* lutetium-doped wurtzite GaN (4.17% of cation sites), fully relaxed, single Ga46Lu2N48 SQS: LDA (remark: not checked against measurements) a-axis lattice constant 3.173 Å, cell parameter c 5.159 Å
* amorphous Ga-Zn-O with Ga:Zn = 5:1, Ga atom (neighbours O at 1.88, 1.94, 1.97 and 1.98 Å; H at 1.68 Å; nearest metal Ga at 2.81 Å; 1.68 Å from the defect) at interstitial H (charge -1; as H on metal; nearest metals Ga at 1.7 Å, Ga at 2.0 Å, Ga at 2.5 Å, Zn at 2.9 Å and Ga at 3.1 Å): HSE06 on r2SCAN geometries (remark: such values missed their lab check; a learned potential made the glass; usually not the lowest form at this charge) C_Q (e²qQ/h) of ⁷¹Ga -10.3 MHz, quadrupolar asymmetry parameter η_Q 0.73
* a-SiBCN containing 8 at.% H (Si28B24N54C8H10 cell), reaction Si-C + H2O → Si-OH + H-C of one molecule with one Si-C bond, at one 1.97 Å bond picked for a low product, with the attacked Si bonded to 3 N and 1 C, and the leaving C to 4 Si at angles of 94°, 115° and 116° to the bond: r2SCAN+rVV10 (remark: the glass is a bond-switching model; other bonds change too; this glass's gap and easiest reactions may be those of defects; the molecule splits at another bond first) zero-point vibrational energy correction to the reaction energy (isolated molecule and bare glass as reactants) 0.14 eV
* wurtzite GaN (P6_3mc, hexagonal), N vacancy adjacent to Ca on the Ga site, net magnetization 1 μB (q = +1), 0 μB (q = 0): r²SCAN (remark: such barriers missed their lab check, and real ones can be far lower) classical barrier to electron trapping by the defect in charge state +1, from configuration-coordinate curves 0.33 eV